{"formula": "TiBr4 adsorbed on Al-terminated γ-TiAl(110) precovered with 8.8 CH3 per nm²", "case": "slab area 1.37 × 10⁻¹⁴ cm² per cell", "xc": "rev-vdW-DF2", "remark": "the surface itself rearranges; the layer rearranges into a lower form than its reference; the search may have missed a lower arrangement of the layer; may include a further rebuilding of the surface; the layer is metastable", "net atoms-in-molecules (AIM) charge of the adsorbate [e]": -0.27, "change in work function due to adsorption [eV]": 0.44, "harmonic ν_max of the adsorbate [cm^-1]": 376}
{"formula": "reaction SiH2I2* → SiH2I* + I* on Si-terminated PtSi(011) (axes b < a < c) precovered with 6.3 I per nm²", "case": "slab area 1.58 × 10⁻¹⁴ cm² per cell", "xc": "r²SCAN+rVV10//rev-vdW-DF2", "remark": "the same calculation in rev-vdW-DF2 missed its lab check on clean surfaces' barriers; the surface itself rearranges; the barrier may be too high, as the path starts above the reactants' lowest state; the layer rearranges into a higher form than its reference, and a lower one may exist", "energy barrier for the surface reaction from the adsorbed initial state [eV]": 1.82, "reverse activation energy relative to the separately adsorbed products [eV]": 0.70}